Within MACE-MPA-0+D3(BJ) (machine-learned potential), a neutral In_Ti center in Hf₂TiInN in P4/mmm, tetragonal (30-atom cell, chemical potentials of the pure elements) is found to have a ΔEf of 2.0 eV.
Within MS1, a neutral V_Y center in YPt₂Zn in P4/mmm, tetragonal (32-atom cell, chemical potentials of the pure elements) (remark: doubtful: it includes the strain energy of another functional's geometry) is found to have a ΔEf of 4.0 eV.
A neutral Al interstitial in In3AlAsSb3 in C2 (48-atom cell, from the pure elements) was studied in rev-vdW-DF2 (remark: doubtful: it includes the strain energy of another functional's geometry), where its ΔEf equals 1.8 eV.
A neutral Ca_La center in BaCaLa in P4/nmm, tetragonal (24-atom cell, chemical potentials of the pure elements) was studied in DFT (PBEsol), where its ΔEf equals 0.2 eV.